Compound & Space group & Theory & Result \\
\hline
Hf$_8$KB$_{18}$ & P6/mmm & DFT (r2SCAN) & E$_{surf}$ for the lowest-energy termination of the most easily formed face 0.65 J/m2; Φ (lowest-energy face, lowest-energy termination) 2.30 eV \\
NiCoMnGe & P4$_2$/mmc & DFT (r2SCAN) & bulk modulus K 182 GPa \\